Within GGA-PBEsol, Li2RaGeSe4 [#121] is found to have a B_0 of 36 GPa. Within MACE-MPA-0 (machine-learned potential), Na6TeSeH2 [#225] is found to have a B_0 of 24 GPa.